DFT results

formula	symmetry	functional	valence-band spin-splitting energy [meV]	linear-in-k valence-band spin-splitting parameter [eV Å]	magnitude of the conduction-band spin splitting [meV]	SOC-induced spin-splitting parameter α (conduction band) [eV Å]
C₁₃H₉BrO	P1̄	r2SCAN with spin–orbit coupling	0.00	0.00	0.00	0.00